Computed values

r²SCAN run on rhombohedral TlAg2ScF6 in R-3 finished: hole effective mass m_h* in the (001) plane = 37 mₑ
r2SCAN+rVV10 run on NdSmCl3 in C2/m finished: valence-band hole effective mass at an angle of 5° to a = 1.7 mₑ, hole effective mass along b = 1.9 mₑ, m_h at 5° to the (001) plane normal = 12 mₑ
r2SCAN+rVV10 run on orthorhombic Cs4Ag2SbP in Amm2 finished: hole effective mass along b = 1.0 mₑ, a-axis hole effective mass = 2.6 mₑ, c-axis hole effective mass = 3.2 mₑ
r2SCAN+rVV10 run on triclinic C10H12Nd2O14 in P-1 finished: valence-band hole effective mass at an angle of 17° to a = 2.7 mₑ, hole effective mass at 20° from [110] = 7.1 mₑ
r²SCAN run on triclinic Fr3CuF6 in P-1 finished: hole effective mass at 5° from [1−10] = 24 mₑ, hole effective mass at 20° from [11−1] = 24 mₑ, hole effective mass at 15° from [011] = 25 mₑ
r2SCAN+U+rVV10 run on Cs2CoI4 in Pnma finished: hole effective mass along b = 7.7 mₑ, c-axis hole effective mass = 10 mₑ, a-axis hole effective mass = 31 mₑ
r²SCAN run on Mg2As2O5 in P-1 finished: effective mass of holes at 9° to the c-axis = 2.1 mₑ, hole effective mass at 21° from [1−10] = 3.9 mₑ, hole effective mass at 12° from [110] = 9.9 mₑ
r²SCAN run on KC3O4N5 in P21/c finished: a-axis hole effective mass = 15 mₑ
r2SCAN+U run on orthorhombic Mg14NiMnO16 in Pmmm finished: a-axis hole effective mass = 1.1 mₑ, hole effective mass along b = 5.3 mₑ, c-axis hole effective mass = 42 mₑ
r2SCAN+U run on monoclinic Li2Fe3SnO8 in Cc finished: hole effective mass at 4° from [101] = 1.6 mₑ, hole effective mass along b = 2.6 mₑ, hole effective mass at 23° from [10−1] = 6.2 mₑ
r2SCAN+U run on monoclinic Ni2Pd3O8 in C2/m finished: hole effective mass perpendicular to the ab plane = 1.8 mₑ, a-axis hole effective mass = 3.4 mₑ, hole effective mass along b = 6.2 mₑ
r2SCAN+rVV10 run on monoclinic ScTaS4 in C2/m finished: effective mass of holes at 3° to the bc-plane normal = 0.32 mₑ, hole effective mass along b = 1.1 mₑ, effective mass of holes at 3° to the c-axis = 1.7 mₑ
r²SCAN run on RaIr2O6 in P-31m finished: hole effective mass m_h* in the (001) plane = 8.3 mₑ, c-axis hole effective mass = 2.7 mₑ
r2SCAN+rVV10 run on triclinic C24H26N6O4 in P-1 finished: a-axis hole effective mass = 4.2 mₑ
r2SCAN+rVV10 run on orthorhombic Ba2ZnTeS5 in Cmc21 finished: a-axis hole effective mass = 0.72 mₑ, c-axis hole effective mass = 0.81 mₑ, hole effective mass along b = 1.8 mₑ
r2SCAN+rVV10 run on triclinic C14H15IO4S in P-1 finished: valence-band hole effective mass at an angle of 11° to a = 3.0 mₑ, hole effective mass at 23° from the normal to the ac plane = 21 mₑ, hole effective mass at 20° from [1−1−1] = 47 mₑ
r2SCAN+rVV10 run on Ca5MgTe6 in C2/m finished: hole effective mass at 3° from [101] = 0.61 mₑ, hole effective mass at 3° from [10−1] = 0.65 mₑ, hole effective mass along b = 0.66 mₑ
r²SCAN run on rhombohedral KLi6IrO6 in R-3m finished: hole effective mass m_h* in the (001) plane = 12 mₑ, c-axis hole effective mass = 9.6 mₑ
r2SCAN+rVV10 run on orthorhombic K4BaP2S8 in Ibam finished: hole effective mass along b = 2.9 mₑ, c-axis hole effective mass = 3.0 mₑ, a-axis hole effective mass = 4.2 mₑ
r2SCAN+rVV10 run on orthorhombic BaYAgTe3 in Cmcm finished: a-axis hole effective mass = 0.27 mₑ, c-axis hole effective mass = 0.63 mₑ, hole effective mass along b = 0.77 mₑ
r2SCAN+rVV10 run on LiAgBr2 in P3m1 finished: hole effective mass m_h* in the (001) plane = 1.5 mₑ, c-axis hole effective mass = 9.1 mₑ
r²SCAN run on PdRuF6 in R-3 finished: hole effective mass m_h* in the (001) plane = 3.4 mₑ, c-axis hole effective mass = 2.5 mₑ
r²SCAN run on monoclinic Tb(SO4)F·H2O in P21/c finished: valence-band hole effective mass at an angle of 2° to a = 5.3 mₑ, hole effective mass along b = 8.6 mₑ, m_h at 2° to the (001) plane normal = 21 mₑ
r²SCAN run on monoclinic Ca3P14 in P21/c finished: hole effective mass along b = 0.79 mₑ, valence-band hole effective mass at an angle of 16° to a = 1.4 mₑ, m_h at 16° to the (001) plane normal = 2.1 mₑ